Calculations on CuO₂Zn [P4/mmm] with MACE-MPA-0 (machine-learned potential) yield an elastic constant C44 of 65.17 GPa, a Poisson's ratio (Hill average) of 0.400, a longitudinal speed of sound in a polycrystal of 5.857 km/s, a transverse speed of sound in a polycrystal of 2.391 km/s and an elastic Debye temperature of 375.7 K.
With PET-OMat-S (machine-learned potential), we obtain for AlAsIn₂P₂ [P3m1] an elastic constant C44 of 28.36 GPa.
With Stillinger-Weber (force field), we obtain for Hg₃STe₂ [P3m1] an elastic constant C44 of 14.79 GPa, a Poisson's ratio (Hill average) of 0.351, a longitudinal speed of sound in a polycrystal of 2.951 km/s, a transverse speed of sound in a polycrystal of 1.413 km/s and an elastic Debye temperature of 151.4 K.
Calculations on NiPbTh [P6̄2m] with PET-OMat-S (machine-learned potential) yield an elastic constant C44 of 35.52 GPa, a Poisson's ratio (Hill average) of 0.352, a longitudinal speed of sound in a polycrystal of 3.314 km/s, a transverse speed of sound in a polycrystal of 1.583 km/s and an elastic Debye temperature of 186.8 K.